DFT results

DFT-r2SCAN run on bismuth at the sigma-3 (110) CSL twist boundary of body-centred cubic Mo, solute at the most compressed Mo site of the GB, 1 atom per 0.84 nm² (remark: this method missed its lab check) finished: energy of the segregated solute minus that of the solute on a substitutional site in bulk Mo = 0.11 eV